First-principles data

Compound, Space group, Case, Method, Remark, Result
PdAu2Zn2, R-3m, -, HSE06, -, enthalpy of formation -0.4 eV atom⁻¹
Sr10MgCd, I4/mmm, -, r²SCAN, -, enthalpy of formation -0.1 eV atom⁻¹
AlPS2TeSe, P1, 2 + 2 superlattice, r²SCAN, -, mass per unit volume 3.373 g/cc; mean distance to the closest neighbouring atom 2.194 Å; unit-cell parameter a 5.907 Å; lattice constant b 5.951 Å; lattice constant c 9.223 Å; average bond length from Se to its 2 closest atoms 2.326 Å
tetragonal ScGa5N6 (scandium gallium nitride), "P-4m2, No. 115", on the lattice of ScAl5N6, r²SCAN, -, mean distance to the closest neighbouring atom 1.919 Å; Ga-site bond length averaged over the 4 nearest neighbours 1.910 Å
monoclinic HgZn2AsI3, "Pm, No. 6", -, PBEsol, -, incompressibility 19 GPa
tetragonal Mg2ZnN2 (magnesium zinc nitride), "I4/mmm, No. 139", -2.4% biaxial strain in the (100) plane, LDA, doubtful: the gap is so narrow that the bands may be crossed or inverted, calculated minimum direct band gap 0.194 eV
orthorhombic NaLiPd3O4 (sodium lithium palladium oxide), "Imm2, No. 44", -, r²SCAN, doubtful, conduction-band effective mass 1.39 m0
trigonal AlB2N3, "P3m1, No. 156", at 5 GPa, MN12-SX, -, calculated VBM–CBM gap 4.6 eV
Li3NbSe2Te2, Cmm2, -, r²SCAN, -, minimum optical phonon frequency ω_min at the Γ point (imaginary modes negative) 40.31 cm⁻¹
triclinic InLiNa2Br2Cl4, "P1, No. 1", +0.8% uniaxial strain along [100], r2SCAN+D3(BJ)-ATM, -, average high-frequency dielectric constant 2.724; long-wavelength refractive index n_∞ averaged over polarisation directions 1.650
rhombohedral Zr2GaC (zirconium gallium carbide), "R3m, No. 160", -, BLYP, -, volume per atom 18 Å³/atom
orthorhombic PTaO4, "Amm2, No. 38", -, MACE-MPA-0+D3(BJ) (machine-learned potential), -, incompressibility 121 GPa